Calculated properties

DFT-PBEsol predicts that Al-for-Ta substitution in the TaN(001)/a-SiO2/TaN(001) stack (excess O: 4.0 nm⁻²) (2.1 angstrom from the electrode's outer atomic plane at interface no. 1, bonding partners 5 N and 1 O, 8.0×10¹³ per square centimetre) (remark: one site in one model; the defect moves or rebonds away from this site; includes another atom's leaving its site; not checked against measurements) has a formation energy at the electrode's Fermi level (against fcc Al and bcc Ta) of -0.55 eV.

LAK predicts that a Ti vacancy in a stack of monoclinic HfO2(010) between TiN(001) electrodes with 7.5 more O per nm² (6-fold N-coordinated site in the electrode, 4.4 Å from interface 1, 9.4×10¹³ cm⁻²) (remark: one site in one model; not checked against measurements) has a formation energy at the electrode Fermi energy with respect to hexagonal close-packed Ti of 3.04 eV.

hybrid DFT (HSE06) predicts that oxygen vacancy in TiN(001)/a-Ta2O5/TiN(001) stack with 5.2 extra O atoms per nm² (amorphous Ta2O5 region, 6.8 Å away from the last atomic plane of the electrode at interface 2, bonded to 2×Ta, 8.6×10¹³ cm⁻²) (remark: one site in one model; includes a wider rearrangement of the stack; a lone defect's would differ; not checked against measurements) has an E_form (EF = electrode Fermi level, μ referenced to molecular O2) of 3.17 eV, an energy change for transferring the O from this site into the electrode in place of an inner N, which shifts towards or into the interface (negative when favourable) of 3.40 eV, an oxygen scavenging energy of this site, with the O filling an existing N vacancy of the electrode (negative = favorable) of -1.10 eV and a reaction energy for moving this site's oxygen atom to the nearer interface (negative = exothermic) of 0.43 eV.

hybrid DFT (HSE06) predicts that N_O in a stack of (010)-oriented m-HfO2 between (110)-oriented Mo electrodes (monoclinic HfO2 region, 7.1 Å away from the last atomic plane of the electrode at interface 1, bonded to 3×Hf, 9.4×10¹³ cm⁻²) (remark: one site in one model; not checked against measurements) has a formation energy at the metal gate Fermi level, chemical potentials from N2 and O2 molecules of 3.52 eV.